Calculated properties

According to HSE06+D3, SrMgZnBi2 [P3m1] has a calculated smallest valence-to-conduction band separation at the same k-point of 0.22 eV, a ρ_calc of 6.91 g/cc and a ΔE vs. competing phases of 27 meV per atom.

At the r2SCAN+rVV10 level, Ni5V2O10 [C2/m] shows a largest atom-resolved magnetic moment of 1.58 μ_B, a saturation magnetisation μ_0M_s of 0.00 T and an energy change from FM to the most stable non-FM ordering of -9 meV per magnetic atom.